{"formula": "Ac₂FeO₇Sb", "sg": "Imma", "xc": "r2SCAN+U", "electrons per atom (filled shells, Sb 5s)": 0.7, "band centre from the valence band top (filled shells, Sb 5s) [eV]": -8.12, "electrons per atom (filled shells, Sb 5p)": 1.1, "band centre from the valence band top (filled shells, Sb 5p) [eV]": -4.71, "electrons per atom (filled shells, O 2p)": 4.9, "band centre from the valence band top (filled shells, O 2p) [eV]": -2.31}
{"formula": "MgPt₄Y₂Zn₃", "sg": "P-4m2", "xc": "r2SCAN", "field gradient Vzz (Y) [×10²¹ V/m²]": 3.81, "field gradient's asymmetry (Y)": 0.02, "field gradient Vzz (Mg) [×10²¹ V/m²]": -0.45, "field gradient's asymmetry (Mg)": 0.00, "quadrupole coupling size (Mg) [MHz]": 2.17, "highest NQR line (Mg) [MHz]": 0.650}
{"formula": "BaSn₃", "sg": "R-3m", "xc": "r2SCAN", "states at Fermi level with spin-orbit coupling [per eV per atom]": 0.49}
{"formula": "AsHO₄Sr", "sg": "P2/c", "xc": "r2SCAN+SOC", "valence spin splitting [meV]": 0.00, "valence spin splitting coefficient α [eV Å]": 0.00, "conduction spin splitting [meV]": 0.00, "conduction spin splitting coefficient α [eV Å]": 0.00}
{"formula": "GaNaO₅Te", "sg": "C2/c", "xc": "r2SCAN", "formation energy [eV/atom]": -1.64}
{"formula": "Tb5Tl3", "sg": "I4/mcm", "xc": "r2SCAN", "states at the Fermi level [per eV per atom]": 0.50}
{"formula": "In₃Se₃Te", "sg": "R-3", "xc": "r2SCAN+rVV10", "bulk modulus [GPa]": 32}
{"formula": "GaPoCl", "sg": "Pnnm", "xc": "r2SCAN+rVV10", "electron mass (along c) [m_e]": 0.13, "electron mass (along a) [m_e]": 0.30, "electron mass (along b) [m_e]": 0.48}